[DFT (r2SCAN)] Pb2GaNbO6 (space group R32, No. 155), spin polarisation off: D_calc = 8.86 g cm⁻³, cohesive energy of the solid = 5.24 eV atom⁻¹
[r2SCAN+rVV10] Cs2KSb (space group F-43m): D_calc = 4.10 g cm⁻³, formation energy with respect to competing phases = 12 meV per atom, cohesive energy of the solid = 1.89 eV atom⁻¹